DFT results

HSE06 run on rhombohedral LiBiTe₂ (R-3m, rhombohedral) finished: calculated least direct gap = 1.51 eV
r²SCAN+U run on orthorhombic Li₄Cr₃F₁₂ (Pnnn, orthorhombic) finished: calculated least direct gap = 2.30 eV
PBE run on Cs2CrS2 (Ibam) finished: calculated least direct gap = 0.43 eV
HSE06 run on rhombohedral Sm₂O₃ (samarium sesquioxide) (R-3c, rhombohedral) (remark: 4f levels left out) finished: calculated least direct gap = 5.86 eV [lab value: Sm2O3 (cubic, Ia-3): band gap = 5.0 eV]
HSE06 run on spinel AgIn₅S₈ finished: calculated least direct gap = 1.01 eV
r²SCAN+U run on rhombohedral LaCrF₆ (R-3m, rhombohedral) finished: calculated least direct gap = 4.03 eV
HSE06 run on K2PdBr5 (C2/m) finished: calculated least direct gap = 0.93 eV
HSE06 run on hexagonal TlAg₅S₃ (P6₃/mcm, hexagonal) finished: calculated least direct gap = 1.20 eV, density = 6.53 g/cm³, energy above competing phases = -14 meV/atom